formula  space group  functional  remark  result
rhombohedral Nd3BiO6  No. 148  hybrid DFT (HSE06)  -  κL along a at 300 K (HSE06, BTE) 2.35 W/mK; κph,b (300 K, HSE06 BTE) 2.35 W/mK; lattice thermal conductivity along the c axis at 300 K (BTE, HSE06) 2.07 W/mK; Λ50 at 300 K (phonon BTE, HSE06) 17.3 nm; average isotopically pure lattice thermal conductivity at 300 K (BTE, HSE06) 2.26 W/mK; fractional four-phonon scattering rate Γ4/Γ_tot of heat-carrying phonons at 300 K from the HSE06 Boltzmann transport equation (BTE) 20.3 %
CaCoSi2O6 pyroxene  -  hybrid DFT (HSE06)  without scattering by spins  κL along a at 300 K (HSE06, BTE) 5.21 W/mK; κph,b (300 K, HSE06 BTE) 4.73 W/mK; lattice thermal conductivity along the c axis at 300 K (BTE, HSE06) 8.45 W/mK; average isotopically pure lattice thermal conductivity at 300 K (BTE, HSE06) 6.23 W/mK; lattice thermal conductivity along the most conductive direction at 300 K from the Boltzmann transport equation with HSE06 8.69 W/mK
delafossite CuRhO2  -  hybrid DFT (HSE06)  -  κL along a at 300 K (HSE06, BTE) 114.13 W/mK; κph,b (300 K, HSE06 BTE) 114.13 W/mK; lattice thermal conductivity along the c axis at 300 K (BTE, HSE06) 99.69 W/mK; Λ50 at 300 K (phonon BTE, HSE06) 143.7 nm; average isotopically pure lattice thermal conductivity at 300 K (BTE, HSE06) 113.51 W/mK; fractional four-phonon scattering rate Γ4/Γ_tot of heat-carrying phonons at 300 K from the HSE06 Boltzmann transport equation (BTE) 14.1 %
trigonal BaSb2O6  No. 162  hybrid DFT (HSE06)  -  κL along a at 300 K (HSE06, BTE) 10.87 W/mK; κph,b (300 K, HSE06 BTE) 10.87 W/mK; lattice thermal conductivity along the c axis at 300 K (BTE, HSE06) 3.85 W/mK; Λ50 at 300 K (phonon BTE, HSE06) 25.5 nm; average isotopically pure lattice thermal conductivity at 300 K (BTE, HSE06) 8.60 W/mK; fractional four-phonon scattering rate Γ4/Γ_tot of heat-carrying phonons at 300 K from the HSE06 Boltzmann transport equation (BTE) 8.2 %
AgCo4GaSe8  F-43m  hybrid DFT (HSE06)  -  κL along a at 300 K (HSE06, BTE) 8.71 W/mK; κph,b (300 K, HSE06 BTE) 8.71 W/mK; lattice thermal conductivity along the c axis at 300 K (BTE, HSE06) 8.71 W/mK; Λ50 at 300 K (phonon BTE, HSE06) 147.4 nm; average isotopically pure lattice thermal conductivity at 300 K (BTE, HSE06) 8.86 W/mK; fractional four-phonon scattering rate Γ4/Γ_tot of heat-carrying phonons at 300 K from the HSE06 Boltzmann transport equation (BTE) 4.3 %
tetragonal Sr3Ga2O6  No. 139  hybrid DFT (HSE06)  -  κL along a at 300 K (HSE06, BTE) 5.62 W/mK; κph,b (300 K, HSE06 BTE) 5.62 W/mK; lattice thermal conductivity along the c axis at 300 K (BTE, HSE06) 3.88 W/mK; Λ50 at 300 K (phonon BTE, HSE06) 14.8 nm; average isotopically pure lattice thermal conductivity at 300 K (BTE, HSE06) 5.05 W/mK; fractional four-phonon scattering rate Γ4/Γ_tot of heat-carrying phonons at 300 K from the HSE06 Boltzmann transport equation (BTE) 8.2 %
monoclinic RuAsTe  No. 14  hybrid DFT (HSE06)  -  κL along a at 300 K (HSE06, BTE) 25.83 W/mK; κph,b (300 K, HSE06 BTE) 27.01 W/mK; lattice thermal conductivity along the c axis at 300 K (BTE, HSE06) 28.63 W/mK; Λ50 at 300 K (phonon BTE, HSE06) 101.6 nm; average isotopically pure lattice thermal conductivity at 300 K (BTE, HSE06) 29.34 W/mK; fractional four-phonon scattering rate Γ4/Γ_tot of heat-carrying phonons at 300 K from the HSE06 Boltzmann transport equation (BTE) 2.4 %
weberite-type Ca2Sb2O7  -  hybrid DFT (HSE06)  -  κL along a at 300 K (HSE06, BTE) 2.75 W/mK; κph,b (300 K, HSE06 BTE) 3.28 W/mK; lattice thermal conductivity along the c axis at 300 K (BTE, HSE06) 2.41 W/mK; Λ50 at 300 K (phonon BTE, HSE06) 12.7 nm; average isotopically pure lattice thermal conductivity at 300 K (BTE, HSE06) 2.82 W/mK; fractional four-phonon scattering rate Γ4/Γ_tot of heat-carrying phonons at 300 K from the HSE06 Boltzmann transport equation (BTE) 24.0 %
orthorhombic NaGe3P3  No. 26  hybrid DFT (HSE06)  -  κL along a at 300 K (HSE06, BTE) 8.77 W/mK; κph,b (300 K, HSE06 BTE) 0.69 W/mK; lattice thermal conductivity along the c axis at 300 K (BTE, HSE06) 1.89 W/mK; Λ50 at 300 K (phonon BTE, HSE06) 25.3 nm; average isotopically pure lattice thermal conductivity at 300 K (BTE, HSE06) 3.88 W/mK; fractional four-phonon scattering rate Γ4/Γ_tot of heat-carrying phonons at 300 K from the HSE06 Boltzmann transport equation (BTE) 14.5 %
GaAlAsP  R3m  hybrid DFT (HSE06)  -  κL along a at 300 K (HSE06, BTE) 53.29 W/mK; κph,b (300 K, HSE06 BTE) 53.29 W/mK; lattice thermal conductivity along the c axis at 300 K (BTE, HSE06) 46.96 W/mK; Λ50 at 300 K (phonon BTE, HSE06) 295.1 nm; average isotopically pure lattice thermal conductivity at 300 K (BTE, HSE06) 52.58 W/mK; fractional four-phonon scattering rate Γ4/Γ_tot of heat-carrying phonons at 300 K from the HSE06 Boltzmann transport equation (BTE) 8.0 %
tetragonal Cd3BeS4  No. 121  hybrid DFT (HSE06)  -  κL along a at 300 K (HSE06, BTE) 7.64 W/mK; κph,b (300 K, HSE06 BTE) 7.64 W/mK; lattice thermal conductivity along the c axis at 300 K (BTE, HSE06) 7.02 W/mK; Λ50 at 300 K (phonon BTE, HSE06) 170.6 nm; average isotopically pure lattice thermal conductivity at 300 K (BTE, HSE06) 7.66 W/mK; fractional four-phonon scattering rate Γ4/Γ_tot of heat-carrying phonons at 300 K from the HSE06 Boltzmann transport equation (BTE) 12.3 %
MgGeAs2  I-42d  hybrid DFT (HSE06)  -  κL along a at 300 K (HSE06, BTE) 15.05 W/mK; κph,b (300 K, HSE06 BTE) 15.05 W/mK; lattice thermal conductivity along the c axis at 300 K (BTE, HSE06) 17.16 W/mK; Λ50 at 300 K (phonon BTE, HSE06) 176.2 nm; average isotopically pure lattice thermal conductivity at 300 K (BTE, HSE06) 16.13 W/mK; fractional four-phonon scattering rate Γ4/Γ_tot of heat-carrying phonons at 300 K from the HSE06 Boltzmann transport equation (BTE) 9.7 %
rhombohedral ordered ZnSe0.25S0.75  No. 160  hybrid DFT (HSE06)  -  κL along a at 300 K (HSE06, BTE) 18.85 W/mK; κph,b (300 K, HSE06 BTE) 18.85 W/mK; lattice thermal conductivity along the c axis at 300 K (BTE, HSE06) 16.68 W/mK; Λ50 at 300 K (phonon BTE, HSE06) 242.8 nm; average isotopically pure lattice thermal conductivity at 300 K (BTE, HSE06) 18.99 W/mK; four-phonon contribution to the total scattering rate of heat-carrying phonons at 300 K (HSE06) 14.5 %
hexagonal Sr6GaN5  No. 193  hybrid DFT (HSE06)  -  κL along a at 300 K (HSE06, BTE) 2.95 W/mK; κph,b (300 K, HSE06 BTE) 2.95 W/mK; lattice thermal conductivity along the c axis at 300 K (BTE, HSE06) 4.23 W/mK; Λ50 at 300 K (phonon BTE, HSE06) 22.4 nm; average isotopically pure lattice thermal conductivity at 300 K (BTE, HSE06) 3.38 W/mK; fractional four-phonon scattering rate Γ4/Γ_tot of heat-carrying phonons at 300 K from the HSE06 Boltzmann transport equation (BTE) 9.9 %
orthorhombic SrB2O4  No. 60  hybrid DFT (HSE06)  -  κL along a at 300 K (HSE06, BTE) 2.31 W/mK; κph,b (300 K, HSE06 BTE) 9.56 W/mK; lattice thermal conductivity along the c axis at 300 K (BTE, HSE06) 2.16 W/mK; Λ50 at 300 K (phonon BTE, HSE06) 7.0 nm; average isotopically pure lattice thermal conductivity at 300 K (BTE, HSE06) 4.97 W/mK; fractional four-phonon scattering rate Γ4/Γ_tot of heat-carrying phonons at 300 K from the HSE06 Boltzmann transport equation (BTE) 21.2 %
stannite-type Cu2CdSiTe4  -  hybrid DFT (HSE06)  -  κL along a at 300 K (HSE06, BTE) 4.97 W/mK; κph,b (300 K, HSE06 BTE) 4.97 W/mK; lattice thermal conductivity along the c axis at 300 K (BTE, HSE06) 3.83 W/mK; Λ50 at 300 K (phonon BTE, HSE06) 114.5 nm; average isotopically pure lattice thermal conductivity at 300 K (BTE, HSE06) 4.67 W/mK; fractional four-phonon scattering rate Γ4/Γ_tot of heat-carrying phonons at 300 K from the HSE06 Boltzmann transport equation (BTE) 16.3 %
triclinic Cr3(P2O7)2  No. 2  hybrid DFT (HSE06)  without scattering by spins  κL along a at 300 K (HSE06, BTE) 8.16 W/mK; κph,b (300 K, HSE06 BTE) 5.25 W/mK; lattice thermal conductivity along the c axis at 300 K (BTE, HSE06) 7.76 W/mK; average isotopically pure lattice thermal conductivity at 300 K (BTE, HSE06) 7.10 W/mK; lattice thermal conductivity along the most conductive direction at 300 K from the Boltzmann transport equation with HSE06 8.77 W/mK
orthorhombic Zn2TaN3  No. 36  hybrid DFT (HSE06)  -  κL along a at 300 K (HSE06, BTE) 20.47 W/mK; κph,b (300 K, HSE06 BTE) 21.12 W/mK; lattice thermal conductivity along the c axis at 300 K (BTE, HSE06) 24.10 W/mK; Λ50 at 300 K (phonon BTE, HSE06) 115.6 nm; average isotopically pure lattice thermal conductivity at 300 K (BTE, HSE06) 22.80 W/mK; fractional four-phonon scattering rate Γ4/Γ_tot of heat-carrying phonons at 300 K from the HSE06 Boltzmann transport equation (BTE) 6.4 %
InAlSb2  R3m  hybrid DFT (HSE06)  -  κL along a at 300 K (HSE06, BTE) 20.68 W/mK; κph,b (300 K, HSE06 BTE) 20.68 W/mK; lattice thermal conductivity along the c axis at 300 K (BTE, HSE06) 14.73 W/mK; Λ50 at 300 K (phonon BTE, HSE06) 165.3 nm; average isotopically pure lattice thermal conductivity at 300 K (BTE, HSE06) 18.91 W/mK; fractional four-phonon scattering rate Γ4/Γ_tot of heat-carrying phonons at 300 K from the HSE06 Boltzmann transport equation (BTE) 15.7 %
cubic IrSbTe  No. 198  hybrid DFT (HSE06)  -  κL along a at 300 K (HSE06, BTE) 22.44 W/mK; κph,b (300 K, HSE06 BTE) 22.44 W/mK; lattice thermal conductivity along the c axis at 300 K (BTE, HSE06) 22.44 W/mK; Λ50 at 300 K (phonon BTE, HSE06) 92.0 nm; average isotopically pure lattice thermal conductivity at 300 K (BTE, HSE06) 23.43 W/mK; fractional four-phonon scattering rate Γ4/Γ_tot of heat-carrying phonons at 300 K from the HSE06 Boltzmann transport equation (BTE) 3.5 %
cubic Si7C  No. 215  hybrid DFT (HSE06)  -  κL along a at 300 K (HSE06, BTE) 95.39 W/mK; κph,b (300 K, HSE06 BTE) 95.39 W/mK; lattice thermal conductivity along the c axis at 300 K (BTE, HSE06) 95.39 W/mK; Λ50 at 300 K (phonon BTE, HSE06) 262.2 nm; average isotopically pure lattice thermal conductivity at 300 K (BTE, HSE06) 100.57 W/mK; fractional four-phonon scattering rate Γ4/Γ_tot of heat-carrying phonons at 300 K from the HSE06 Boltzmann transport equation (BTE) 4.7 %
monoclinic AgCdGaTe3  No. 8  hybrid DFT (HSE06)  -  κL along a at 300 K (HSE06, BTE) 2.23 W/mK; κph,b (300 K, HSE06 BTE) 2.37 W/mK; lattice thermal conductivity along the c axis at 300 K (BTE, HSE06) 2.18 W/mK; Λ50 at 300 K (phonon BTE, HSE06) 89.5 nm; average isotopically pure lattice thermal conductivity at 300 K (BTE, HSE06) 2.26 W/mK; fractional four-phonon scattering rate Γ4/Γ_tot of heat-carrying phonons at 300 K from the HSE06 Boltzmann transport equation (BTE) 21.6 %
trigonal SrBi2O6  No. 162  hybrid DFT (HSE06)  -  κL along a at 300 K (HSE06, BTE) 7.70 W/mK; κph,b (300 K, HSE06 BTE) 7.70 W/mK; lattice thermal conductivity along the c axis at 300 K (BTE, HSE06) 3.51 W/mK; Λ50 at 300 K (phonon BTE, HSE06) 44.3 nm; average isotopically pure lattice thermal conductivity at 300 K (BTE, HSE06) 6.31 W/mK; fractional four-phonon scattering rate Γ4/Γ_tot of heat-carrying phonons at 300 K from the HSE06 Boltzmann transport equation (BTE) 5.4 %
orthorhombic ZnSnN2  No. 33  hybrid DFT (HSE06)  -  κL along a at 300 K (HSE06, BTE) 45.55 W/mK; κph,b (300 K, HSE06 BTE) 44.15 W/mK; lattice thermal conductivity along the c axis at 300 K (BTE, HSE06) 47.73 W/mK; Λ50 at 300 K (phonon BTE, HSE06) 257.1 nm; average isotopically pure lattice thermal conductivity at 300 K (BTE, HSE06) 52.73 W/mK; fractional four-phonon scattering rate Γ4/Γ_tot of heat-carrying phonons at 300 K from the HSE06 Boltzmann transport equation (BTE) 5.1 %
CrVO4-type GaPO4  -  hybrid DFT (HSE06)  -  κL along a at 300 K (HSE06, BTE) 7.80 W/mK; κph,b (300 K, HSE06 BTE) 7.99 W/mK; lattice thermal conductivity along the c axis at 300 K (BTE, HSE06) 5.21 W/mK; Λ50 at 300 K (phonon BTE, HSE06) 24.7 nm; average isotopically pure lattice thermal conductivity at 300 K (BTE, HSE06) 7.04 W/mK; fractional four-phonon scattering rate Γ4/Γ_tot of heat-carrying phonons at 300 K from the HSE06 Boltzmann transport equation (BTE) 9.2 %
tetragonal AgZn2AlS4  No. 121  hybrid DFT (HSE06)  -  κL along a at 300 K (HSE06, BTE) 5.61 W/mK; κph,b (300 K, HSE06 BTE) 5.61 W/mK; lattice thermal conductivity along the c axis at 300 K (BTE, HSE06) 4.12 W/mK; Λ50 at 300 K (phonon BTE, HSE06) 156.9 nm; average isotopically pure lattice thermal conductivity at 300 K (BTE, HSE06) 5.21 W/mK; four-phonon contribution to the total scattering rate of heat-carrying phonons at 300 K (HSE06) 21.5 %
orthorhombic LaBO3  No. 62  hybrid DFT (HSE06)  -  κL along a at 300 K (HSE06, BTE) 3.22 W/mK; κph,b (300 K, HSE06 BTE) 3.14 W/mK; lattice thermal conductivity along the c axis at 300 K (BTE, HSE06) 3.14 W/mK; Λ50 at 300 K (phonon BTE, HSE06) 15.0 nm; average isotopically pure lattice thermal conductivity at 300 K (BTE, HSE06) 3.49 W/mK; fractional four-phonon scattering rate Γ4/Γ_tot of heat-carrying phonons at 300 K from the HSE06 Boltzmann transport equation (BTE) 8.1 %
half-Heusler ZrRhSb  -  hybrid DFT (HSE06)  -  κL along a at 300 K (HSE06, BTE) 22.26 W/mK; κph,b (300 K, HSE06 BTE) 22.26 W/mK; lattice thermal conductivity along the c axis at 300 K (BTE, HSE06) 22.26 W/mK; Λ50 at 300 K (phonon BTE, HSE06) 68.3 nm; average isotopically pure lattice thermal conductivity at 300 K (BTE, HSE06) 23.29 W/mK; fractional four-phonon scattering rate Γ4/Γ_tot of heat-carrying phonons at 300 K from the HSE06 Boltzmann transport equation (BTE) 5.6 %
tetragonal Ca2Sc2Sn2O  No. 139  hybrid DFT (HSE06)  without scattering by electrons; metallic, and in good metals electrons carry most of the heat; the lattice part leaves out scattering by electrons, so may be too high  κL along a at 300 K (HSE06, BTE) 6.82 W/mK; κph,b (300 K, HSE06 BTE) 6.82 W/mK; lattice thermal conductivity along the c axis at 300 K (BTE, HSE06) 1.97 W/mK; average isotopically pure lattice thermal conductivity at 300 K (BTE, HSE06) 5.31 W/mK; maximum directional lattice thermal conductivity κ_lat at T = 300 K with the HSE06 hybrid functional 6.82 W/mK
monoclinic ThB4O8  No. 15  hybrid DFT (HSE06)  -  κL along a at 300 K (HSE06, BTE) 10.47 W/mK; κph,b (300 K, HSE06 BTE) 10.78 W/mK; lattice thermal conductivity along the c axis at 300 K (BTE, HSE06) 12.31 W/mK; Λ50 at 300 K (phonon BTE, HSE06) 41.2 nm; average isotopically pure lattice thermal conductivity at 300 K (BTE, HSE06) 11.21 W/mK; fractional four-phonon scattering rate Γ4/Γ_tot of heat-carrying phonons at 300 K from the HSE06 Boltzmann transport equation (BTE) 4.0 %
Ag2ZnSiO4  Pc  hybrid DFT (HSE06)  -  κL along a at 300 K (HSE06, BTE) 1.05 W/mK; κph,b (300 K, HSE06 BTE) 0.88 W/mK; lattice thermal conductivity along the c axis at 300 K (BTE, HSE06) 1.04 W/mK; Λ50 at 300 K (phonon BTE, HSE06) 13.4 nm; average isotopically pure lattice thermal conductivity at 300 K (BTE, HSE06) 0.98 W/mK; fractional four-phonon scattering rate Γ4/Γ_tot of heat-carrying phonons at 300 K from the HSE06 Boltzmann transport equation (BTE) 31.6 %
In3GaP4  P-43m  hybrid DFT (HSE06)  -  κL along a at 300 K (HSE06, BTE) 54.57 W/mK; κph,b (300 K, HSE06 BTE) 54.57 W/mK; lattice thermal conductivity along the c axis at 300 K (BTE, HSE06) 54.57 W/mK; Λ50 at 300 K (phonon BTE, HSE06) 618.8 nm; average isotopically pure lattice thermal conductivity at 300 K (BTE, HSE06) 55.47 W/mK; fractional four-phonon scattering rate Γ4/Γ_tot of heat-carrying phonons at 300 K from the HSE06 Boltzmann transport equation (BTE) 25.2 %